Simulation summary

DFT-r2SCAN gives CaScSe2 (P4/mmm) an atomic volume of 23 Å³ per atom. DFT-r2SCAN predicts that Cs₂RuCl₆ (Fm3̄m) has an atomic volume of 30 Å³ per atom. DFT-PBEsol predicts that Fe₆CoSi (P4/mmm) has a N(E) within ~0.4 eV of E_F of 0.875 states/eV per atom, a spin polarisation in the vicinity of the Fermi level of -8.40 % and a largest on-site spin moment of 2.431 μ_B. DFT-r2SCAN gives BaIr₂Sn₂ (Fddd) a cell parameter a of 6.485 Å, a cell length b of 11.54 Å, a cell parameter along the c axis of 13.58 Å, a density of 9.931 g/cm³, a mean nearest-neighbour distance of 2.795 Å and a shortest interatomic distance d_min of 2.601 Å. r2SCAN+SOC gives neutral palladium on the yttrium site (Pd(Y)) in YScPd₂ (Fm3̄m) (32-atom cell, from the pure elements) (remark: doubtful) a formation enthalpy of 0.8 eV. DFT-PBEsol predicts that a germanium substitutional on tin (Ge(Sn)) in CaGa₂Sn (Pnma) (1 in 8) has a N(E) within ~0.4 eV of E_F of 0.275 states/eV per atom. DFT-PBEsol gives a germanium substitutional on nitrogen (Ge(N)) in Ag₃NO₃Se (R3c) (1 in 4) a ΔE_sub of -0.4 eV. DFT-r2SCAN gives Hf2Ta3 (C2/m) an atomic volume of 20 Å³ per atom. WC predicts that Cd3Zn2Te4Se (Cm) has an E_f of -0.3 eV atom⁻¹. DFT-r2SCAN predicts that a (1 0 0)-oriented LaIr₂Ge₂ surface (P4/nmm) (6.4 Å film) has a γ_surf of 1.4 J m-2. DFT (LDA) predicts that Cs₂PdH₂ (Pnnm) has an electron band mass of 0.84 m₀. HISS predicts that a nitrogen substitutional on sulfur (N(S)) (site 2 of 3) in NbW₂S₃Te₃ (Cm) (1 in 9) has a N(E) within ~0.4 eV of E_F of 0.266 states/eV per atom. LAK gives a (0 0 1)-oriented BaTeO₄ surface (P2₁/c) (6.8 Å film) a CBM depth below vacuum of 2.2 eV. DFT-PBEsol gives Co3Zn (R-3m) a C12 of 156.1 GPa, a C13 of 104.3 GPa, a C33 of 355.8 GPa, a C44 of 72.12 GPa, a largest on-site spin moment of 1.629 μ_B and an isotropic Poisson ratio (VRH) of 0.322. MS1 gives a neutral Al interstitial in La2AlSi (Amm2) (48-atom cell, from the pure elements) (remark: doubtful: it includes the strain energy of another functional's geometry) a formation enthalpy of 1.8 eV. DFT-HSE06 gives neutral zinc on the ruthenium site (Zn(Ru)) (next to 6 Ru, 6 Si and 2 Zn) in Ru₆ZnSi₅ (C2/m) (24-atom cell) a N(E) within ~0.4 eV of E_F of 0.188 states/eV per atom.